Calculated properties

r2SCAN run on LaRhSn2 (Cmcm), dilute Zr solute (remark: it replaces Sn; with a chemical potential of -0.56 eV for the replaced atom) finished: solution energy relative to the elemental solute = -0.70 eV
r2SCAN run on SrPdIn₂ (Cmcm, orthorhombic), dilute solid solution of aluminum (remark: it replaces In; with a chemical potential of -0.63 eV for the replaced atom) finished: solution energy relative to the elemental solute = -0.43 eV
r2SCAN run on YNi₄As₂ (P4₂/mnm, tetragonal), dilute solid solution of zirconium (remark: it replaces Y; with a chemical potential of -2.67 eV for the replaced atom) finished: solution energy relative to the elemental solute = -2.11 eV
r2SCAN run on L12 MnNi₃, dilute solid solution of selenium (remark: it replaces Mn; with a chemical potential of -0.81 eV for the replaced atom) finished: solution energy relative to the elemental solute = 0.25 eV
r2SCAN run on tungsten digermanide (I4/mmm, tetragonal), dilute solid solution of arsenic (remark: it replaces Ge; with a chemical potential of 0.0 eV for the replaced atom) finished: solution energy relative to the elemental solute = 0.29 eV
r2SCAN run on BaAg₂Sn₂ (I4/mmm, tetragonal), dilute solid solution of scandium (remark: it replaces Ag; with a chemical potential of -0.04 eV for the replaced atom) finished: solution energy relative to the elemental solute = -0.54 eV
r2SCAN run on half-Heusler ZrNiBi, dilute solid solution of chromium (remark: it replaces Bi; with a chemical potential of -0.38 eV for the replaced atom) finished: solution energy relative to the elemental solute = -0.82 eV
r2SCAN run on B20 manganese monogermanide, dilute solid solution of phosphorus (remark: it replaces Ge; with a chemical potential of 0.0 eV for the replaced atom) finished: solution energy relative to the elemental solute = -0.52 eV
r2SCAN run on L12 Cu₃Al, dilute solid solution of manganese (remark: it replaces Cu; with a chemical potential of -0.06 eV for the replaced atom) finished: solution energy relative to the elemental solute = 0.14 eV
r2SCAN run on B2 CoGa (Pm-3m, cubic), dilute solid solution of strontium (remark: it replaces Ga; with a chemical potential of -0.38 eV for the replaced atom) finished: solution energy relative to the elemental solute = 4.00 eV
r2SCAN run on Gd2BiO2 (I4/mmm), dilute Al solute (remark: it replaces Gd; with a chemical potential of -2.88 eV for the replaced atom) finished: solution energy relative to the elemental solute = -0.34 eV
r2SCAN run on V8N (P42/mnm), dilute Cu solute (remark: it replaces V; with a chemical potential of -0.03 eV for the replaced atom) finished: solution energy relative to the elemental solute = 0.62 eV
r²SCAN+rVV10 run on Ti₃Te₄ (C2/m, monoclinic), dilute solid solution of copper (remark: it replaces Ti; with a chemical potential of -0.99 eV for the replaced atom) finished: solution energy relative to the elemental solute = 0.51 eV
r2SCAN run on Cu7Ag (Fm-3m), dilute Mn solute (remark: it replaces Ag; with a chemical potential of 0.0 eV for the replaced atom) finished: solution energy relative to the elemental solute = -0.51 eV
r2SCAN run on TiCoSi (Pnma, orthorhombic), dilute solid solution of gallium (remark: it replaces Si; with a chemical potential of -1.37 eV for the replaced atom) finished: solution energy relative to the elemental solute = -0.08 eV
r2SCAN run on hexagonal close-packed zirconium, dilute solid solution of platinum (remark: it replaces Zr) finished: solution energy relative to the elemental solute = -1.28 eV, enthalpy of dissolution per solute atom at saturation = 1.24 eV, volume change ΔV = -14.0 Å³ per solute atom, vacancy–solute binding energy at the most strongly binding neighbor site = 0.26 eV
r2SCAN run on TiVN₂ (P4/mmm, tetragonal), dilute solid solution of silicon (remark: it replaces V; with a chemical potential of -1.68 eV for the replaced atom) finished: solution energy relative to the elemental solute = 0.36 eV
r2SCAN run on CuAu-I-type platinum manganese, dilute solid solution of germanium (remark: it replaces Mn; with a chemical potential of -1.23 eV for the replaced atom) finished: solution energy relative to the elemental solute = 0.35 eV
r2SCAN run on SrRuO3 (Pnma), dilute Hf solute (remark: it replaces Ru; with a chemical potential of -1.27 eV for the replaced atom) finished: solution energy relative to the elemental solute = -9.24 eV
r2SCAN run on ditantalum silicide (I4/mcm, tetragonal), dilute solid solution of lanthanum (remark: it replaces Ta; with a chemical potential of -0.15 eV for the replaced atom) finished: solution energy relative to the elemental solute = 3.22 eV
r2SCAN run on Mo₁₅S₁₉ (P6₃/m, hexagonal), dilute solid solution of aluminum (remark: it replaces S; with a chemical potential of -1.47 eV for the replaced atom) finished: solution energy relative to the elemental solute = -0.02 eV
r2SCAN run on ZrRhSn (P-62c, hexagonal), dilute solid solution of bismuth (remark: it replaces Sn; with a chemical potential of -0.77 eV for the replaced atom) finished: solution energy relative to the elemental solute = 0.13 eV
r2SCAN run on Zr₂Fe₃Si (P6₃/mmc, hexagonal), dilute solid solution of barium (remark: it replaces Zr; with a chemical potential of -0.58 eV for the replaced atom) finished: solution energy relative to the elemental solute = 4.07 eV
r2SCAN run on hexagonal close-packed rhenium, dilute solid solution of yttrium (remark: it replaces Re) finished: solution energy relative to the elemental solute = 2.67 eV, enthalpy of dissolution per solute atom at saturation = 3.35 eV, volume change ΔV = 10.2 Å³ per solute atom, vacancy–solute binding energy at the most strongly binding neighbor site = 1.13 eV